First-principles data

Zn2GeN2 (P21) / DFT-r2SCAN / calculated energy band gap 0.0 eV
NbVO5 (Pc) / DFT-r2SCAN / formation energy per atom -2.6 eV atom⁻¹
YCa2P (I4/mmm) / DFT-r2SCAN / ρ_calc 2.94 g/cc / decomposition energy (negative if stable) 208 meV/atom / cohesive energy (E_coh) 3.65 eV atom⁻¹ / electronic DOS g(E_F) 0.35 per eV per atom
NiN2O2F4 (C2/m) / r2SCAN+rVV10 / largest atomic magnetic moment 1.65 μB / saturation magnetization 0.00 T / E(lowest non-FM order) − E(FM) -70.7 meV per magnetic atom
Ca3Li5RbB21F6 (P4/mmm), temperature: 300 / Boltzmann equation in PET-MAD, on a structure that the potential relaxed and DFT didn't (remark: without scattering by electrons) / mean phonon thermal conductivity κ_ph at 300 K from the Peierls-Boltzmann equation with a learned interatomic potential 5.43 W/m·K / isotopically pure mean κ_L at 300 K (MLIP, BTE) 6.36 W/m·K
K2Na3B3 (P-1) / DFT-r2SCAN / magnetization M 0.0 μ_B/atom
Cr4Ti5 (P-3m1) / DFT-r2SCAN / formation energy per atom 0.1 eV atom⁻¹
BeZnCu3O5 (Pmna) / a test of r2SCAN+U's magnetic order (no splitting calculated) (remark: not an altermagnet) / mean AM spin splitting at the HSE06 level 0.000 eV